Calculated properties

Crystal; System; Method; Remark; Result
reaction [Sc(HO2)(H2O)5]²⁺ ⇌ [Sc(HO2)(OH)(H2O)4]⁺ + H⁺ in aqueous solution; ligand, in any protonation state: peroxide; r²SCAN-D4/SMD//B3LYP-D4 with 12 explicit outer waters; "the same calculation in ωB97M-V/SMD missed its lab check; the method's mean absolute error on like measurements is 2.6 log units"; pKa value at 25 °C 0.3
loss of H⁺ and H2O from the neutral complex [TiF3(OH)(H2O)2] to form [TiF3(OH)2]⁻ in water; -; PBE0-D3(BJ)/SMD//B3LYP-D4 with 12 explicit outer waters; "the same calculation in ωB97M-V/SMD missed its lab check; the method's mean absolute error on like measurements is 2.2 log units"; pKa value at 25 °C 2.7
loss of H⁺ and H2O from the neutral complex [WO(C4H4O6)(OH)2(H2O)] to form [WO2(C4H4O6)(OH)]⁻ in water; ligand, in any protonation state: L-tartrate; PBE0-D3(BJ)/SMD//B3LYP-D4 with no outer waters and a literature proton hydration energy; "the same calculation in ωB97M-V/SMD missed its lab check; the method's mean absolute error on like measurements is 4.1 log units"; pKa value at 25 °C -0.5
deprotonation of [Ir(OH)3(H2O)3] to [Ir(OH)4(H2O)2]⁻ and H⁺ in aqueous solution; -; ωB97M-V/SMD//B3LYP-D4 with 12 explicit outer waters; "this method missed its lab check; the method's mean absolute error on like measurements is 1.6 log units"; "pKa value at 25 °C 9.9; ΔG°_rxn(25 °C) 56.5 kJ/mol"
ionization equilibrium HNO3 ⇌ H⁺ + NO3⁻ (aqueous); ligand, in any protonation state: nitrate; LC-ωPBE-D3(BJ)/SMD//B3LYP-D4 with no outer waters and a literature proton hydration energy; "the same calculation in ωB97M-V/SMD missed its lab check; the method's mean absolute error on like measurements is 3.8 log units"; pKa value at 25 °C -3.7
reaction [Co(H2O)6]²⁺ ⇌ [Co(OH)(H2O)5]⁺ + H⁺ in aqueous solution; -; PBE0-D3(BJ)/SMD//B3LYP-D4 with 12 explicit outer waters; "the same calculation in ωB97M-V/SMD missed its lab check; the method's mean absolute error on like measurements is 2.2 log units"; pKa value at 25 °C 5.7
reaction [Zn(C2H4NO2)(H2O)4]⁺(aq) ⇌ [Zn(C2H4NO2)(OH)(H2O)3](aq) + H⁺(aq); ligand, in any protonation state: glycinate; r²SCAN-D4/SMD//B3LYP-D4 with no outer waters and a literature proton hydration energy; "the same calculation in ωB97M-V/SMD missed its lab check; the method's mean absolute error on like measurements is 4.0 log units"; pKa value at 25 °C 10.6
the aqueous equilibrium C3H7NO2 ⇌ C3H6NO2⁻ + H⁺; ligand, in any protonation state: β-alaninate; ωB97M-V/SMD//B3LYP-D4 with 12 explicit outer waters plus a DLPNO-CCSD(T) correction found without them; the method's mean absolute error on like measurements is 1.0 log units; pKa value at 25 °C 10.2
deprotonation of [Pt(OH)4(H2O)2] to [Pt(OH)5(H2O)]⁻ and H⁺ in aqueous solution; -; ωB97M-V/C-PCM//B3LYP-D4 with no outer waters and a literature proton hydration energy; the same calculation in ωB97M-V/SMD missed its lab check; pKa value at 25 °C 4.5
loss of H⁺ and H2O from the neutral complex [Cu(OH)2(H2O)3] to form [Cu(OH)3(H2O)]⁻ in water; -; LC-ωPBE-D3(BJ)/SMD//B3LYP-D4 with no outer waters and a literature proton hydration energy; "the same calculation in ωB97M-V/SMD missed its lab check; the method's mean absolute error on like measurements is 4.1 log units"; pKa value at 25 °C 11.3
the aqueous equilibrium [Sr(NH3)(H2O)8]²⁺ ⇌ [Sr(NH3)(OH)(H2O)5]⁺ + 2 H2O + H⁺; -; r²SCAN-D4/SMD//B3LYP-D4 with no outer waters and a literature proton hydration energy; "the same calculation in ωB97M-V/SMD missed its lab check; the method's mean absolute error on like measurements is 4.0 log units"; pKa value at 25 °C 15.4
loss of H⁺ and H2O from the neutral complex [TeO(OH)2(H2O)] to form [TeO2(OH)]⁻ in water; -; PBE0-D3(BJ)/SMD//B3LYP-D4 with no outer waters and a literature proton hydration energy; "the same calculation in ωB97M-V/SMD missed its lab check; the method's mean absolute error on like measurements is 4.1 log units"; pKa value at 25 °C 9.0
the aqueous equilibrium [Ru(NH3)2(H2O)4]³⁺ ⇌ [Ru(NH3)2(OH)(H2O)3]²⁺ + H⁺; -; ωB97M-V/C-PCM//B3LYP-D4 with no outer waters and a literature proton hydration energy; the same calculation in ωB97M-V/SMD missed its lab check; pKa value at 25 °C -11.4
solution-phase equilibrium [CuO(H2O)4]⁺ ⇄ [Cu(OH)3(H2O)] + H⁺ + H2O (solvent: water); -; PBE0-D3(BJ)/SMD//B3LYP-D4 with no outer waters and a literature proton hydration energy; "the same calculation in ωB97M-V/SMD missed its lab check; the method's mean absolute error on like measurements is 4.1 log units"; pKa value at 25 °C 2.3
reaction [Fe(NO3)(H2O)5]²⁺ ⇌ [Fe(NO3)(OH)(H2O)4]⁺ + H⁺ in aqueous solution; ligand, in any protonation state: nitrate; PBE0-D3(BJ)/SMD//B3LYP-D4 with 12 explicit outer waters; "the same calculation in ωB97M-V/SMD missed its lab check; the method's mean absolute error on like measurements is 2.2 log units"; pKa value at 25 °C 0.1
aqueous-phase H⁺ dissociation step from C3H6NO3⁻ to C3H5NO3²⁻; ligand, in any protonation state: L-serinate; ωB97M-V/SMD//B3LYP-D4 with no outer waters and a literature proton hydration energy; "this method missed its lab check; the method's mean absolute error on like measurements is 3.0 log units"; "pKa value at 25 °C 23.7; ΔG°_rxn(25 °C) 135.1 kJ/mol"
the aqueous equilibrium NH3OH⁺ ⇌ NH2OH + H⁺; ligand, in any protonation state: hydroxylamine; LC-ωPBE-D3(BJ)/SMD//B3LYP-D4 with no outer waters and a literature proton hydration energy; "the same calculation in ωB97M-V/SMD missed its lab check; the method's mean absolute error on like measurements is 3.8 log units"; pKa value at 25 °C 2.9
ionization equilibrium CH2O2 ⇌ H⁺ + CHO2⁻ (aqueous); ligand, in any protonation state: formate; ωB97M-V/SMD//B3LYP-D4 with 12 explicit outer waters plus a DLPNO-CCSD(T) correction found without them; the method's mean absolute error on like measurements is 1.0 log units; pKa value at 25 °C 3.1
acid dissociation C4H14N3⁺ ⇌ C4H13N3 + H⁺ in water; ligand, in any protonation state: diethylenetriamine; DLPNO-CCSD(T)/CBS//B3LYP-D4 plus ωB97M-V/SMD solvation with no outer waters and a literature proton hydration energy; "the same calculation in ωB97M-V/SMD missed its lab check; the method's mean absolute error on like measurements is 3.2 log units"; pKa value at 25 °C 12.1
the aqueous equilibrium [Sn(H2O)6]⁴⁺ ⇌ [Sn(OH)(H2O)5]³⁺ + H⁺; -; PBE0-D3(BJ)/SMD//B3LYP-D4 with 12 explicit outer waters; "the same calculation in ωB97M-V/SMD missed its lab check; the method's mean absolute error on like measurements is 2.2 log units"; pKa value at 25 °C -6.8
solution-phase equilibrium [Pb(NO3)(H2O)4]⁺ ⇄ [Pb(NO3)(OH)(H2O)2] + H⁺ + H2O (solvent: water); ligand, in any protonation state: nitrate; PBE0-D3(BJ)/SMD//B3LYP-D4 with no outer waters and a literature proton hydration energy; "the same calculation in ωB97M-V/SMD missed its lab check; the method's mean absolute error on like measurements is 4.1 log units"; pKa value at 25 °C 6.4
the aqueous equilibrium [Cu(C3H4N2)(H2O)5]²⁺ ⇌ [Cu(C3H4N2)(OH)(H2O)3]⁺ + H2O + H⁺; ligand, in any protonation state: pyrazole; PBE0-D3(BJ)/SMD//B3LYP-D4 with 12 explicit outer waters; "the same calculation in ωB97M-V/SMD missed its lab check; the method's mean absolute error on like measurements is 2.2 log units"; pKa value at 25 °C 3.2
solution-phase equilibrium [Sb(OH)2(H2O)2]⁺ ⇄ [Sb(OH)3] + H⁺ + H2O (solvent: water); -; ωB97M-V/C-PCM//B3LYP-D4 with no outer waters and a literature proton hydration energy; the same calculation in ωB97M-V/SMD missed its lab check; pKa value at 25 °C -7.2
deprotonation of [FeF3(H2O)3] to [FeF3(OH)(H2O)2]⁻ and H⁺ in aqueous solution; -; PBE0-D3(BJ)/SMD//B3LYP-D4 with 12 explicit outer waters; "the same calculation in ωB97M-V/SMD missed its lab check; the method's mean absolute error on like measurements is 2.2 log units"; pKa value at 25 °C 4.7
aqueous-phase H⁺ dissociation step from C2HO4⁻ to C2O4²⁻; ligand, in any protonation state: oxalate; PBE0-D3(BJ)/SMD//B3LYP-D4 with 12 explicit outer waters; the method's mean absolute error on like measurements is 1.6 log units; pKa value at 25 °C 3.4
reaction [Zn(C6H5O2)(H2O)4]⁺(aq) ⇌ [Zn(C6H4O2)(H2O)4](aq) + H⁺(aq); ligand, in any protonation state: catecholate; PBE0-D3(BJ)/SMD//B3LYP-D4 with no outer waters and a literature proton hydration energy; "the same calculation in ωB97M-V/SMD missed its lab check; the method's mean absolute error on like measurements is 4.1 log units"; pKa value at 25 °C 8.3
the aqueous equilibrium [In(OH)3(H2O)3] ⇌ [In(OH)4(H2O)]⁻ + H2O + H⁺; -; ωB97M-V/SMD//B3LYP-D4 with 12 explicit outer waters; "this method missed its lab check; the method's mean absolute error on like measurements is 1.6 log units"; "pKa value at 25 °C 11.9; ΔG°_rxn(25 °C) 68.0 kJ/mol"
deprotonation of [Ge(C2H4NO2)(OH)3(H2O)] to [Ge(C2H4NO2)(OH)4]⁻ and H⁺ in aqueous solution; ligand, in any protonation state: glycinate; r²SCAN-D4/SMD//B3LYP-D4 with 12 explicit outer waters; "the same calculation in ωB97M-V/SMD missed its lab check; the method's mean absolute error on like measurements is 2.6 log units"; pKa value at 25 °C 2.4
reaction [Sr(H2PO4)(H2O)7]⁺(aq) ⇌ [Sr(HPO4)(H2O)7](aq) + H⁺(aq); ligand, in any protonation state: phosphate; ωB97M-V/C-PCM//B3LYP-D4 with no outer waters and a literature proton hydration energy; the same calculation in ωB97M-V/SMD missed its lab check; pKa value at 25 °C 6.4
solution-phase ionization [SbF2(OH)2]⁻ + H2O ⇄ [SbF2(OH)3]²⁻ + H⁺ (solvent: water); -; LC-ωPBE-D3(BJ)/SMD//B3LYP-D4 with no outer waters and a literature proton hydration energy; "the same calculation in ωB97M-V/SMD missed its lab check; the method's mean absolute error on like measurements is 4.1 log units"; pKa value at 25 °C 25.2
the aqueous equilibrium [IrCl(H2O)5]²⁺ ⇌ [IrCl(OH)(H2O)4]⁺ + H⁺; -; ωB97M-V/C-PCM//B3LYP-D4 with no outer waters and a literature proton hydration energy; "the same calculation in ωB97M-V/SMD missed its lab check; a structure keeps a stray imaginary mode"; pKa value at 25 °C -5.5
the aqueous equilibrium [WOF3(OH)(H2O)] ⇌ [WO2F3(H2O)]⁻ + H⁺; -; ωB97M-V/SMD//B3LYP-D4 with no outer waters and a literature proton hydration energy; "this method missed its lab check; the method's mean absolute error on like measurements is 4.1 log units"; "pKa value at 25 °C -5.1; ΔG°_rxn(25 °C) -29.0 kJ/mol"